Compound  Space group  Case  Method  Result
ScHf$_{4}$N$_{4}$  I4/m  -  Ziman's formula (on r2SCAN's electron-phonon coupling, with PBEsol's spin-orbit correction)  relative increase in electron-phonon resistivity with temperature at 300 K in r²SCAN (spin-orbit correction included, if any) 0.437 % per K
SiB$_{4}$O$_{8}$  C2  temperature: 300  r²SCAN  κ$_{L}$ along the highest-κ direction at 300 K (r2SCAN, BTE) 61.13 W/(m·K); isotopically pure average lattice thermal conductivity at 300 K (r2SCAN, BTE) 54.99 W/(m·K); Γ$_{4ph}$/Γ$_{total}$ of heat-carrying phonons at 300 K (r2SCAN, BTE) 3.4 %; phonon mean free path at 50% cumulative lattice thermal conductivity at 300 K (BTE, r2SCAN) 260.1 nm; lattice thermal conductivity κ$_{a}$ at 300 K from r2SCAN BTE calculations 60.81 W/(m·K); b-axis lattice thermal conductivity at 300 K from the Boltzmann transport equation with r2SCAN 48.46 W/(m·K)
GeSbSe  Pnna  carriers: electrons  HSE06 with spin-orbit coupling where it matters, at 300 K  HSE06 electron DOS mass 0.81 m_0
Sc$_{2}$GaSi  Amm2  -  r²SCAN  G 67 GPa; Young's modulus 163 GPa
K$_{6}$Ni$_{3}$Si$_{46}$  Pm-3  non-spin-polarized  HSE  ρ$_{calc}$ 2.61 g/cm^3
double perovskite La$_{2}$NiMnO$_{6}$  P2$_{1}$/c  -  r2SCAN+U  enthalpy of formation -2.84 eV/atom
Tc6GeSi  P4/mmm  (001) surface  GGA-PBEsol  E$_{surf}$ 2.10 J/m^2
AuBTe$_{2}$  I-42d  -  HSE06+D3  total magnetic moment per atom 0.00 μB/atom
TlCu$_{3}$In$_{6}$SiTe$_{13}$  P1  temperature: 300  r2SCAN+rVV10  κ$_{L}$ along the highest-κ direction at 300 K (r2SCAN, BTE) 0.38 W/(m·K); isotopically pure average lattice thermal conductivity at 300 K (r2SCAN, BTE) 0.34 W/(m·K); Γ$_{4ph}$/Γ$_{total}$ of heat-carrying phonons at 300 K (r2SCAN, BTE) 22.9 %; phonon mean free path at 50% cumulative lattice thermal conductivity at 300 K (BTE, r2SCAN) 16.3 nm; lattice thermal conductivity κ$_{a}$ at 300 K from r2SCAN BTE calculations 0.35 W/(m·K); b-axis lattice thermal conductivity at 300 K from the Boltzmann transport equation with r2SCAN 0.37 W/(m·K)
IrGe$_{2}$  Cmce  start: r²SCAN  G₀W₀@r2SCAN  excited-electron lifetime at 2 eV from one-shot GW 13.3 fs; electron IMFP at 2 eV (G0W0) 6.4 nm; G0W0 hole lifetime at 2 eV 10.0 fs; G0W0 hole inelastic mean free path at 2 eV 3.3 nm; electron IMFP at 5 eV (G0W0) 1.6 nm
TaF$_{3}$  Pm-3m  -  DFT-LDA  computed E$_{gap}$ 0.00 eV
zincblende AlP  F-43m  -  HSE  total magnetic moment per atom 0.00 μB/atom